Calculated properties

## Si(100)-(2×1), with one H on each dimer atom, band of the Si-H stretch of SiH bonded to three Si (4 modes per cell) at the reacting site after the step Si-H* + MoCl5 → Si-MoCl4* + HCl, 1.2 nm² cell
DFT (PBEsol) results
remark: not checked against measurements; the product may have lower forms
infrared intensity (per cell, field normal to the surface): 15 km/mol

## α-cristobalite SiO$_2$(101) slab bearing 4.9 OCH$_3$ per square nanometer of surface, band of the symmetric C-H stretch of CH3 bonded to O (8 modes per cell), 1.6 nm² surface cell
DFT (PBEsol) results
remark: not checked against measurements; rough, from few k-points
infrared intensity (per cell, summed over both in-plane directions): 210 km/mol